Computed values

Crystal  Space group  Case  Functional  Remark  Result
an isolated pair of neutral Ar and Ru atoms  -  lowest electronic state found, relative to the separate atoms  scalar-relativistic MP2  not checked against measurements  interaction potential at an internuclear distance of 0.7 Å 500.1 eV; interaction potential at an internuclear distance of 0.8 Å 302.2 eV; interaction potential at an internuclear distance of 0.9 Å 182.4 eV; interaction potential at an internuclear distance of 1 Å 113.8 eV; interaction potential at an internuclear distance of 1.1 Å 72.74 eV; interaction potential at an internuclear distance of 1.2 Å 46.97 eV
amorphous In-Ga-Zn-O (In:Ga:Zn = 1:1:2)  -  O atom (bonded to 2 Ga and 2 Zn at 1.84 to 2.24 Å), defect-free, quenched sample 4  r²SCAN with semicore states  such values missed their lab check; a learned potential made the glass  electric quadrupole coupling constant C_Q of the O-17 nucleus -3.12 MHz
Na+Ga co-substituted rocksalt ZnO (cation-site fractions: 25% Na, 25% Ga)  -  stress-free, one quasi-random Zn24Na12Ga12O48 cell  PBEsol  the same calculation in r2SCAN+rVV10 missed its lab check  relative energy with respect to the wurtzite phase 4.1 meV per formula unit
CH3N(C)CH2C* dissociation to CH3N(C)CHC* + H* at the (111) surface of nickel  -  -  r²SCAN+rVV10//rev-vdW-DF2  the same calculation in rev-vdW-DF2 missed its lab check  intrinsic activation energy of the surface step, from the adsorbed reactant 0.89 eV
amorphous InGaZnO4 (cooled at 270 K/ps)  -  O atom (bonded to 1 In and 3 Zn; 2.98 Å from the defect) at an O vacancy holding one H (charge +1; as H on metal; the missing O was bonded to 1 In, 1 Ga and 2 Zn; nearest metals Ga at 1.9 Å, In at 2.2 Å, Zn at 2.3 Å, Zn at 2.5 Å and Zn at 3.6 Å)  LAK on r²SCAN geometries  such values missed their lab check; a learned potential made the glass; includes a lasting rearrangement of the glass  electric quadrupole coupling constant C_Q of the O-17 nucleus 0.75 MHz
vacancy of S beside a vacancy of S across the layer in free-standing monolayer SnS (puckered)  -  -  r²SCAN+rVV10  not checked against measurements  pairing energy (neutral defects, energy released on pairing) 0.42 eV
porous organosilicate glass (SiCOH) with two methyl groups to three Si (modelled as Si27C18O45H54)  -  one CO2 molecule, at one cell's lowest site, centred 2.83 Å from the nearest atom of the undisturbed glass, closest contact O to H 2.72 Å, at rest  r²SCAN+rVV10  the glass is a bond-switching model  guest harm. vib. freq. (highest, glass fixed) 2410 cm⁻¹; 2nd largest harmonic wavenumber of the guest species with the host immobilized 1350 cm⁻¹; harmonic wavenumber ν̃ of the 3rd highest guest mode in a rigid glass matrix 640 cm⁻¹; harmonic vibrational frequency of the guest's 4th highest mode with the glass atoms frozen 630 cm⁻¹; harmonic vibrational frequency of the guest's 5th highest mode with the glass atoms frozen 110 cm⁻¹; harmonic vibrational frequency of the guest's 6th highest mode with the glass atoms frozen 90 cm⁻¹
CHCCHC* dissociation to 2 CHC* on Ru(0001) pre-covered with 3.9 O atoms/nm²  -  1.02 nm² cell  rev-vdW-DF2  this method missed its lab check on clean surfaces' barriers; the layer rearranges into a higher form than its reference, and a lower one may exist  intrinsic activation energy of the surface step, from the adsorbed reactant 1.54 eV; Ea,rev (from separately adsorbed products) 1.04 eV; transition-state energy relative to that on the clean surface, both referenced to the gas phase 1.09 eV
adsorbed (CH3)3CNH2 on Co(0001)  -  -  rev-vdW-DF2  -  shortest N–Co bond length between adsorbate and surface 2.11 Å; length of the longest C-C bond within the adsorbed species 1.54 Å; C–N bond length in the adsorbate 1.51 Å
alpha-quartz SiO2  P3221  Hf on Si's site next to interstitial O, charge -1, spin 1/2, about C1 symmetry, nucleus: O with 1 Si at 1.68 Å and 1 Hf at 2.05 Å, part of the defect, 2.05 Å from the atom with the most spin  r²SCAN on HSE06 geometries  in a test radical the isotropic part was over 25% off the all-electron value  Fermi contact hyperfine coupling a_iso of ¹⁷O -48.5 MHz; b(¹⁷O) in A∥ = a + 2b -74.5 MHz
O2CH⁻ formation from gaseous SiCl3(O2CH) by electron-induced ion-pair dissociation, leaving SiCl3⁺  -  -  B2GP-PLYP-D3(BJ)//ωB97X-D3(BJ)  not checked against measurements  reaction threshold energy from thermochemistry at 0 K 9.37 eV
gaseous RhC22H38N4, the monomer of Rh2(C11H19N2)4 (C11H19N2 has SMILES CC(C)(C)c1cc(C(C)(C)C)[n-]n1)  -  from the crystal with space group C2/c, 2 formula units per primitive cell  rev-vdW-DF2  -  molecular dipole moment 0.03 D; smallest harmonic vibrational wavenumber ν̃_min 4 cm⁻¹